Calculated properties

compound, space group, case, theory, remark, result
Rb2CdSe2O6, R-3m, "Bi substituting for Se, 1 in 6", r²SCAN, -, net spin moment of the cell 1 μB; largest spin moment on one atom 0.242 μB
Ag₂ZnCl₄, I4̄, "selenium on the chlorine site (Se_{Cl}), dopant: Se, 12.5%", HSE06, -, net spin moment of the cell 1 μB
Fe₃Al, Fm3̄m, "silver on the iron site (Ag_{Fe}) (next to 8 Fe), site fraction 1/24", r²SCAN, doubtful, net spin moment of the cell 57.42 μB
K₂Mn₃S₄, P2/c, "neutral potassium-site vacancy (V_{K}) (site 2 of 2), cell size N_atoms = 36", r²SCAN, not the ground state, net spin moment of the cell 59 μB; largest spin moment on one atom 4.351 μB
K₂Li₂PbO₄, C2/m, "neutral potassium-site vacancy (V_{K}), cell size N_atoms = 27", r2SCAN+rVV10, -, net spin moment of the cell 1 μB; largest spin moment on one atom 0.508 μB
Cd₃ZnSe₂Te₂, Amm2, "neutral antisite tellurium on the zinc sublattice (Te_{Zn}), cell size N_atoms = 32", LDA, -, net spin moment of the cell 1.935 μB; largest spin moment on one atom 0.941 μB
Ti₆RuCo₃Cu₂, P4mm, "silver on the ruthenium site (Ag_{Ru}), site fraction 1/4", r²SCAN, doubtful: two programs disagree under PBEsol, net spin moment of the cell 4.137 μB
CsCd₄P₃, P4/mmm, "neutral phosphorus-site vacancy (V_{P}) (4-fold site), cell size N_atoms = 32", TM, doubtful, net spin moment of the cell 0.985 μB